Calculated properties

Crystal & Space group & Case & Functional & Remark & Result \\
\hline
La3Pt3Ge & P-1 & - & optB88-vdW & - & density of states N(E) averaged over approximately EF ± 0.4 eV 0.753 states/eV per atom \\
Y4N2STeSe & Cm & - & GLLB-SC & - & direction-averaged hole mass mh (harmonic mean) 0.507 m_e \\
YTlP2Se6 & P21 & neutral antisite phosphorus on the selenium sublattice (site 6 of 6), 40-atom simulation cell, with respect to the elemental phases & DFT (r2SCAN) & - & formation energy E_f 2.10 eV \\
Ta3Mo (010) surface & P21/m & 9.2 Å thick film & DFT-PBEsol & - & surface energy γ 2.74 J m-2 \\
SnGeIn4Se8 & R3m & neutral selenium monovacancy (next to 1 Ge, 2 In and 1 Sn), 28-atom simulation cell, with respect to the elemental phases & DFT (r2SCAN) & doubtful: it includes the strain energy of another functional's geometry & formation energy E_f 1.03 eV \\
SrO2 & Cmcm & (100) surface, 10.3 Å film & HSE12 & doubtful: it includes the strain energy of another functional's geometry & surface energy γ 0.39 J m-2 \\
PuCl3 & P63/m & - & optPBE-vdW & doubtful & density of states N(E) averaged over approximately EF ± 0.4 eV 1.431 states/eV per atom; spin polarization P close to the Fermi level 100 % \\
Li2AgInCl6 & R3 & indium-site tin, 1 of 4 replaced & hybrid DFT (HSE06) & doubtful & theoretical largest gap near EF 1.569 eV \\
MnRh2In & P4/mmm & under -1% of biaxial strain in the (001) plane & DFT-PBEsol & - & unit-cell parameter a 3.059 angstrom; lattice parameter c 6.272 angstrom \\
Sc3Pd2Al3Si (10-10) surface & P-62m & 12.2 Å thick film & BLYP & doubtful: it includes the strain energy of another functional's geometry & surface energy γ 1.07 J m-2 \\
Ca2YAu2AgIn3 (010) surface & Amm2 & 13.5 Å thick film & hybrid DFT (HSE06) & doubtful: it includes the strain energy of another functional's geometry & surface energy γ 0.95 J m-2 \\
Pd3Ni3Ge2Si & P31m & - & DFT (r2SCAN) & - & unit-cell parameter a 6.212 angstrom; lattice parameter c 3.514 angstrom \\
LiMnSb & P4/nmm & neutral Mn-on-Sb antisite, 24-atom cell & hybrid DFT (HSE06) & doubtful: the moment doesn't fit the electron count, so bands are partly filled on this k-mesh & theoretical gap between the highest occupied and lowest unoccupied levels 0.000 eV; total spin magnetic moment of the cell 4.5 μ_B; largest on-site spin moment 4.391 μ_B \\
ordered FrBr0.4I0.6 (110) surface & C2/m & 20.3 Å thick film & hybrid DFT (HSE06) & - & theoretical smallest direct gap 4.231 eV \\
RhNi (100) surface & I41/amd & 3.6 Å thick film & DFT-PBEsol & - & work function φ 5.18 eV \\
ScZrZn2 & - & (010) surface slab, ≈14-Å-thick layer, film plane {110} in the underlying cubic frame, outermost Sc exchanged for Li & DFT (r2SCAN) & - & density of states N(E) averaged over approximately EF ± 0.2 eV 0.722 states/eV per atom \\
V3FeGaSe8 & R3m & - & PBEsol+DMFT & - & max. long-lived d moment (PM state) 1.169 μ_B; maximum instantaneous local moment of a d shell 2.087 μ_B \\
MnFe3Ni2 (110) surface & P4mm & 8.0 Å thick film & DFT (r2SCAN) & doubtful: this method may have relaxed the cell to another structure than the given one & work function φ 4.52 eV \\
Ga7AlP6As2 & Cmm2 & arsenic-site tellurium, 1 of 4 replaced & hybrid DFT (HSE06) & - & theoretical largest gap near EF 1.809 eV; theoretical gap between the highest occupied and lowest unoccupied levels 0.000 eV \\
InAu2SbBi2 (11-20) surface & R3m & 9.4 Å thick film & DFT (LDA) & - & theoretical band gap 0.00 eV \\
BeHg6Te7 & R3 & - & r2SCANh+SOC & doubtful: the k-mesh, or the interpolation on it, may be too coarse & theoretical largest gap near EF 0.348 eV; theoretical gap between the highest occupied and lowest unoccupied levels 0.348 eV \\
MgLa2Ir4Si3 & C222 & - & DFT (r2SCAN) & - & density of states N(E) averaged over approximately EF ± 0.4 eV 0.504 states/eV per atom \\
Sr2TeH2 & I4/mmm & - & r2SCAN+D3(BJ)-ATM+SOC & doubtful & direction-averaged hole mass mh (harmonic mean) 0.649 m_e \\
CdHgZnS3 (100) surface & P21 & 6.0 Å thick film & r2SCAN+D3(BJ) & - & surface energy γ 0.51 J m-2 \\